First-principles data

| crystal | case | theory | remark | result |
|---|---|---|---|---|
| gas-phase reaction CH3C(O)OH + Si(O)(OSiH3)3 → CH2C(O)OH + Si(OH)(OSiH3)3 | second reactant: a molecular model of a non-bridging oxygen, which is an Si-O radical; surface modeled: silica | transition-state theory with Eckart tunneling on r2SCAN-D4//ωB97X-D3(BJ) | not checked against measurements; overstated, as the saddle lies below the reactants | log10 of the high-pressure-limit rate constant (cm³ molecule⁻¹ s⁻¹) at 100 °C -12.9; log10 of the high-pressure-limit rate constant (cm³ molecule⁻¹ s⁻¹) at 200 °C -13.7; log10 of the high-pressure-limit rate constant (cm³ molecule⁻¹ s⁻¹) at 300 °C -14.2; log10 of the high-pressure-limit rate constant (cm³ molecule⁻¹ s⁻¹) at 400 °C -14.4 |
| gas-phase reaction Hf(CH3O)(MeCp)2(CH3) + HOSiH2OSiH2OH → Hf(OSiH2OSiH2OH)(CH3O)(MeCp)(CH3) + MeCpH | second reactant: a molecular model of a pair of neighbouring silanols; surface modeled: silica; MeCpH: 1-methylcyclopentadiene | transition-state theory with Eckart tunneling on PBE0-D3(BJ)//ωB97X-D3(BJ) | not checked against measurements; a proton relay through the neighboring OH wasn't searched, and can be far lower | log10 of the high-pressure-limit rate constant (cm³ molecule⁻¹ s⁻¹) at 100 °C -20.1; log10 of the high-pressure-limit rate constant (cm³ molecule⁻¹ s⁻¹) at 200 °C -19.6; log10 of the high-pressure-limit rate constant (cm³ molecule⁻¹ s⁻¹) at 300 °C -19.2; log10 of the high-pressure-limit rate constant (cm³ molecule⁻¹ s⁻¹) at 400 °C -18.9 |
| gas-phase oxidative addition of HCl to MoI$_4$ to form MoHClI$_4$ | - | transition-state theory with Eckart tunneling on r2SCAN-D4//ωB97X-D3(BJ) | the same calculation in ωB97M-V missed its lab check on rates; needs a change of spin, so may be far slower; may be far slower at low pressure; a path in another spin may be far faster | log10 of the singlet-channel high-pressure limiting rate coefficient in cm³ molecule⁻¹ s⁻¹ at 100 °C -28.7; log10 of the singlet-channel high-pressure limiting rate coefficient in cm³ molecule⁻¹ s⁻¹ at 200 °C -25.3; log10 of the singlet-channel high-pressure limiting rate coefficient in cm³ molecule⁻¹ s⁻¹ at 300 °C -23.1; log10 of the singlet-channel high-pressure limiting rate coefficient in cm³ molecule⁻¹ s⁻¹ at 400 °C -21.5 |
| gas-phase oxidative addition of HCl to Ru(CO)$_4$ to form RuHCl(CO)$_4$ | - | transition-state theory with Eckart tunneling on ωB97M-V//ωB97X-D3(BJ) | this method missed its lab check on rates; part of the path wasn't followed, so the barrier may be higher; overstated, as the saddle lies below the reactants; may be far slower at low pressure | log10 of the high-pressure-limit rate constant (cm³ molecule⁻¹ s⁻¹) at 100 °C -11.1; log10 of the high-pressure-limit rate constant (cm³ molecule⁻¹ s⁻¹) at 200 °C -11.6; log10 of the high-pressure-limit rate constant (cm³ molecule⁻¹ s⁻¹) at 300 °C -11.9; log10 of the high-pressure-limit rate constant (cm³ molecule⁻¹ s⁻¹) at 400 °C -12.0 |
| gas-phase addition reaction of MoO$_2$Cl$_2$ with CH$_3$OH giving MoO(CH$_3$O)(OH)Cl$_2$ | - | transition-state theory with Eckart tunneling on PW6B95-D3(BJ)//ωB97X-D3(BJ) | not checked against measurements; may be far slower at low pressure | log10 of the high-pressure-limit rate constant (cm³ molecule⁻¹ s⁻¹) at 100 °C -23.3; log10 of the high-pressure-limit rate constant (cm³ molecule⁻¹ s⁻¹) at 200 °C -21.5; log10 of the high-pressure-limit rate constant (cm³ molecule⁻¹ s⁻¹) at 300 °C -20.3; log10 of the high-pressure-limit rate constant (cm³ molecule⁻¹ s⁻¹) at 400 °C -19.4 |
| gas-phase oxidative addition of HCl to IrH(CO)$_3$ to form IrH$_2$Cl(CO)$_3$ | - | transition-state theory with Eckart tunneling on ωB97M-V//ωB97X-D3(BJ) | this method missed its lab check on rates; may be far slower at low pressure | log10 of the high-pressure-limit rate constant (cm³ molecule⁻¹ s⁻¹) at 100 °C -18.8; log10 of the high-pressure-limit rate constant (cm³ molecule⁻¹ s⁻¹) at 200 °C -17.6; log10 of the high-pressure-limit rate constant (cm³ molecule⁻¹ s⁻¹) at 300 °C -16.8; log10 of the high-pressure-limit rate constant (cm³ molecule⁻¹ s⁻¹) at 400 °C -16.2 |
| the gas-phase protolysis TaCl5 + HN(CH3)2 → Ta(N(CH3)2)Cl4 + HCl | - | transition-state theory with Eckart tunneling on PBE0-D3(BJ)//ωB97X-D3(BJ) | the same calculation in ωB97M-V missed its lab check on rates; the pair may be trapped as a complex | log10 of the high-pressure-limit rate constant (cm³ molecule⁻¹ s⁻¹) at 100 °C -19.4; log10 of the high-pressure-limit rate constant (cm³ molecule⁻¹ s⁻¹) at 200 °C -18.3; log10 of the high-pressure-limit rate constant (cm³ molecule⁻¹ s⁻¹) at 300 °C -17.5; log10 of the high-pressure-limit rate constant (cm³ molecule⁻¹ s⁻¹) at 400 °C -17.0 |
| the gas-phase silylation InF3 + SiH4 → In(SiH3)F2 + HF | - | transition-state theory with Eckart tunneling on CCSD(T)//ωB97X-D3(BJ) | not checked against measurements; its basis overbinds saddles with such heavy atoms, so the barrier is probably too low | log10 of the high-pressure-limit rate constant (cm³ molecule⁻¹ s⁻¹) at 100 °C -24.6; log10 of the high-pressure-limit rate constant (cm³ molecule⁻¹ s⁻¹) at 200 °C -22.1; log10 of the high-pressure-limit rate constant (cm³ molecule⁻¹ s⁻¹) at 300 °C -20.3; log10 of the high-pressure-limit rate constant (cm³ molecule⁻¹ s⁻¹) at 400 °C -19.1 |
| gas-phase protolysis Ir(acac)(CO)2 + HI → IrI(CO)2 + Hacac | Hacac: acetylacetone (enol), acac: acetylacetonate | transition-state theory with Eckart tunneling on PBE0-D3(BJ)//ωB97X-D3(BJ) | the same calculation in ωB97M-V missed its lab check on rates | log10 of the high-pressure-limit rate constant (cm³ molecule⁻¹ s⁻¹) at 100 °C -20.5; log10 of the high-pressure-limit rate constant (cm³ molecule⁻¹ s⁻¹) at 200 °C -19.0; log10 of the high-pressure-limit rate constant (cm³ molecule⁻¹ s⁻¹) at 300 °C -18.0; log10 of the high-pressure-limit rate constant (cm³ molecule⁻¹ s⁻¹) at 400 °C -17.3 |
| gas-phase insertion Pt(CH3)3Cp + SiH2 → Pt(SiH2CH3)(CH3)2Cp | - | transition-state theory with Eckart tunneling on PBE0-D3(BJ)//ωB97X-D3(BJ) | the same calculation in ωB97M-V missed its lab check on rates; may be far slower at low pressure | log10 of the high-pressure-limit rate constant (cm³ molecule⁻¹ s⁻¹) at 100 °C -13.5; log10 of the high-pressure-limit rate constant (cm³ molecule⁻¹ s⁻¹) at 200 °C -13.8; log10 of the high-pressure-limit rate constant (cm³ molecule⁻¹ s⁻¹) at 300 °C -14.0; log10 of the high-pressure-limit rate constant (cm³ molecule⁻¹ s⁻¹) at 400 °C -14.1 |
| gas-phase oxidative addition of CH$_3$CH$_2$I to Pt(CH$_3$)$_2$ to form Pt(C$_2$H$_5$)(CH$_3$)$_2$I | - | transition-state theory with Eckart tunneling on PBE0-D3(BJ)//ωB97X-D3(BJ) | the same calculation in ωB97M-V missed its lab check on rates; overstated, as the saddle lies below the reactants; may be far slower at low pressure; backside and radical paths weren't searched | log10 of the high-pressure-limit rate constant (cm³ molecule⁻¹ s⁻¹) at 100 °C -12.2; log10 of the high-pressure-limit rate constant (cm³ molecule⁻¹ s⁻¹) at 200 °C -12.8; log10 of the high-pressure-limit rate constant (cm³ molecule⁻¹ s⁻¹) at 300 °C -13.2; log10 of the high-pressure-limit rate constant (cm³ molecule⁻¹ s⁻¹) at 400 °C -13.4 |
| gas-phase reaction Si(CH3)3(NHSi(CH3)3) + SiF(OH)(OSiH3)2 → Si(CH3)3(OSiF(OSiH3)2) + Si(CH3)3(NH2) | second reactant: a molecular model of a silanol beside a fluoride; surface modeled: silica | transition-state theory with Eckart tunneling on r2SCAN-D4//ωB97X-D3(BJ) | not checked against measurements | log10 of the high-pressure-limit rate constant (cm³ molecule⁻¹ s⁻¹) at 100 °C -25.7; log10 of the high-pressure-limit rate constant (cm³ molecule⁻¹ s⁻¹) at 200 °C -24.2; log10 of the high-pressure-limit rate constant (cm³ molecule⁻¹ s⁻¹) at 300 °C -23.2; log10 of the high-pressure-limit rate constant (cm³ molecule⁻¹ s⁻¹) at 400 °C -22.5 |
| gas-phase reaction Si(CH3)3(OCH3) + Si(OH)2(OSiH3)2 → Si(CH3)3(OSi(OH)(OSiH3)2) + CH3OH | second reactant: a molecular model of a geminal silanol; surface modeled: silica | transition-state theory with Eckart tunneling on PW6B95-D3(BJ)//ωB97X-D3(BJ) | not checked against measurements | log10 of the high-pressure-limit rate constant (cm³ molecule⁻¹ s⁻¹) at 100 °C -30.1; log10 of the high-pressure-limit rate constant (cm³ molecule⁻¹ s⁻¹) at 200 °C -27.4; log10 of the high-pressure-limit rate constant (cm³ molecule⁻¹ s⁻¹) at 300 °C -25.6; log10 of the high-pressure-limit rate constant (cm³ molecule⁻¹ s⁻¹) at 400 °C -24.3 |
| gas-phase oxidative addition of H$_2$O to MoCl$_4$ to form MoH(OH)Cl$_4$ | - | transition-state theory with Eckart tunneling on r2SCAN-D4//ωB97X-D3(BJ) | the same calculation in ωB97M-V missed its lab check on rates; needs a change of spin, so may be far slower; may be far slower at low pressure | log10 of the singlet-channel high-pressure limiting rate coefficient in cm³ molecule⁻¹ s⁻¹ at 100 °C -37.8; log10 of the singlet-channel high-pressure limiting rate coefficient in cm³ molecule⁻¹ s⁻¹ at 200 °C -32.7; log10 of the singlet-channel high-pressure limiting rate coefficient in cm³ molecule⁻¹ s⁻¹ at 300 °C -29.3; log10 of the singlet-channel high-pressure limiting rate coefficient in cm³ molecule⁻¹ s⁻¹ at 400 °C -26.8 |
| reaction Mo(N(CH$_3$)$_2$)4(g) + SiH$_4$(g) → Mo(N(CH$_3$)$_2$)3(SiH$_3$)(g) + HN(CH$_3$)$_2$(g) | - | transition-state theory with Eckart tunneling on ωB97M-V//ωB97X-D3(BJ) (ωB97X-V for some structures) | not checked against measurements; needs a change of spin, so may be far slower | log10 of the singlet-channel high-pressure limiting rate coefficient in cm³ molecule⁻¹ s⁻¹ at 100 °C -30.3; log10 of the singlet-channel high-pressure limiting rate coefficient in cm³ molecule⁻¹ s⁻¹ at 200 °C -26.8; log10 of the singlet-channel high-pressure limiting rate coefficient in cm³ molecule⁻¹ s⁻¹ at 300 °C -24.4; log10 of the singlet-channel high-pressure limiting rate coefficient in cm³ molecule⁻¹ s⁻¹ at 400 °C -22.7 |
| insertion reaction GeCl$_4$ + SiF$_2$ → GeCl$_3$SiClF$_2$ in the gas phase | - | transition-state theory with Eckart tunneling on ωB97M-V//ωB97X-D3(BJ) | this method missed its lab check on rates; may be far slower at low pressure | log10 of the high-pressure-limit rate constant (cm³ molecule⁻¹ s⁻¹) at 100 °C -22.4; log10 of the high-pressure-limit rate constant (cm³ molecule⁻¹ s⁻¹) at 200 °C -20.7; log10 of the high-pressure-limit rate constant (cm³ molecule⁻¹ s⁻¹) at 300 °C -19.5; log10 of the high-pressure-limit rate constant (cm³ molecule⁻¹ s⁻¹) at 400 °C -18.7 |
| homogeneous gas-phase silylation step ScBr$_3$ + Si$_2$H$_6$ → Sc(SiH$_3$)Br$_2$ + SiH$_3$Br | - | transition-state theory with Eckart tunneling on CCSD(T)//ωB97X-D3(BJ) | not checked against measurements; its basis overbinds saddles with such heavy atoms, so the barrier is probably too low | log10 of the high-pressure-limit rate constant (cm³ molecule⁻¹ s⁻¹) at 100 °C -28.5; log10 of the high-pressure-limit rate constant (cm³ molecule⁻¹ s⁻¹) at 200 °C -25.3; log10 of the high-pressure-limit rate constant (cm³ molecule⁻¹ s⁻¹) at 300 °C -23.4; log10 of the high-pressure-limit rate constant (cm³ molecule⁻¹ s⁻¹) at 400 °C -22.0 |
| gas-phase reaction CH3CH2OH + SiH(OSiH3)3 → H2 + Si(OSiH3)3(OCH2CH3) | second reactant: a molecular model of a hydride; surface modeled: silica | transition-state theory with Eckart tunneling on ωB97M-V//ωB97X-D3(BJ) | not checked against measurements | log10 of the high-pressure-limit rate constant (cm³ molecule⁻¹ s⁻¹) at 100 °C -30.6; log10 of the high-pressure-limit rate constant (cm³ molecule⁻¹ s⁻¹) at 200 °C -27.5; log10 of the high-pressure-limit rate constant (cm³ molecule⁻¹ s⁻¹) at 300 °C -25.4; log10 of the high-pressure-limit rate constant (cm³ molecule⁻¹ s⁻¹) at 400 °C -23.8 |
| vapor-phase conversion of NbCl5 to Nb(CH3N(CH3)NH)Cl4 by protonolysis with (CH3)2NNH2 (byproduct HCl) | - | transition-state theory with Eckart tunneling on ωB97M-V//ωB97X-D3(BJ) | this method missed its lab check on rates; overstated, as the saddle lies below the reactants | log10 of the high-pressure-limit rate constant (cm³ molecule⁻¹ s⁻¹) at 100 °C -13.5; log10 of the high-pressure-limit rate constant (cm³ molecule⁻¹ s⁻¹) at 200 °C -13.9; log10 of the high-pressure-limit rate constant (cm³ molecule⁻¹ s⁻¹) at 300 °C -14.1; log10 of the high-pressure-limit rate constant (cm³ molecule⁻¹ s⁻¹) at 400 °C -14.2 |
| the gas-phase protolysis RhCp(CO)2 + HI → RhI(CO)2 + CpH | - | transition-state theory with Eckart tunneling on ωB97M-V//ωB97X-D3(BJ) | this method missed its lab check on rates | log10 of the high-pressure-limit rate constant (cm³ molecule⁻¹ s⁻¹) at 100 °C -27.0; log10 of the high-pressure-limit rate constant (cm³ molecule⁻¹ s⁻¹) at 200 °C -24.3; log10 of the high-pressure-limit rate constant (cm³ molecule⁻¹ s⁻¹) at 300 °C -22.5; log10 of the high-pressure-limit rate constant (cm³ molecule⁻¹ s⁻¹) at 400 °C -21.2 |
| gas-phase protolysis WH2Cp2 + HI → WHCp2I + H2 | - | transition-state theory with Eckart tunneling on r2SCAN-D4//ωB97X-D3(BJ) | the same calculation in ωB97M-V missed its lab check on rates | log10 of the high-pressure-limit rate constant (cm³ molecule⁻¹ s⁻¹) at 100 °C -24.3; log10 of the high-pressure-limit rate constant (cm³ molecule⁻¹ s⁻¹) at 200 °C -21.9; log10 of the high-pressure-limit rate constant (cm³ molecule⁻¹ s⁻¹) at 300 °C -20.3; log10 of the high-pressure-limit rate constant (cm³ molecule⁻¹ s⁻¹) at 400 °C -19.1 |
| gas-phase reaction CoCp(CO) + SiF(OH)(OSiH3)2 → CoH(OSiF(OSiH3)2)Cp(CO) | second reactant: a molecular model of a silanol beside a fluoride; surface modeled: silica | transition-state theory with Eckart tunneling on ωB97M-V//ωB97X-D3(BJ) | not checked against measurements; needs a change of spin, so may be far slower | log10 of the singlet-channel high-pressure limiting rate coefficient in cm³ molecule⁻¹ s⁻¹ at 100 °C -29.8; log10 of the singlet-channel high-pressure limiting rate coefficient in cm³ molecule⁻¹ s⁻¹ at 200 °C -27.4; log10 of the singlet-channel high-pressure limiting rate coefficient in cm³ molecule⁻¹ s⁻¹ at 300 °C -25.7; log10 of the singlet-channel high-pressure limiting rate coefficient in cm³ molecule⁻¹ s⁻¹ at 400 °C -24.5 |
| RhCl(CO)$_2$ + N$_2$O → RhOCl(CO)$_2$ + N$_2$ (O transfer, gas phase) | - | transition-state theory with Eckart tunneling on PW6B95-D3(BJ)//ωB97X-D3(BJ) | the same calculation in ωB97M-V missed its lab check on rates; needs a change of spin, so may be far slower | log10 of the singlet-channel high-pressure limiting rate coefficient in cm³ molecule⁻¹ s⁻¹ at 100 °C -30.1; log10 of the singlet-channel high-pressure limiting rate coefficient in cm³ molecule⁻¹ s⁻¹ at 200 °C -26.5; log10 of the singlet-channel high-pressure limiting rate coefficient in cm³ molecule⁻¹ s⁻¹ at 300 °C -24.1; log10 of the singlet-channel high-pressure limiting rate coefficient in cm³ molecule⁻¹ s⁻¹ at 400 °C -22.4 |
| gas-phase reaction HN(CH3)2 + SiH(NH2)3 → H2 + Si(NH2)3(N(CH3)2) | second reactant: a molecular model of a hydride on nitride; surface modeled: silicon nitride | transition-state theory with Eckart tunneling on r2SCAN-D4//ωB97X-D3(BJ) | not checked against measurements | log10 of the high-pressure-limit rate constant (cm³ molecule⁻¹ s⁻¹) at 100 °C -28.7; log10 of the high-pressure-limit rate constant (cm³ molecule⁻¹ s⁻¹) at 200 °C -26.0; log10 of the high-pressure-limit rate constant (cm³ molecule⁻¹ s⁻¹) at 300 °C -24.2; log10 of the high-pressure-limit rate constant (cm³ molecule⁻¹ s⁻¹) at 400 °C -22.9 |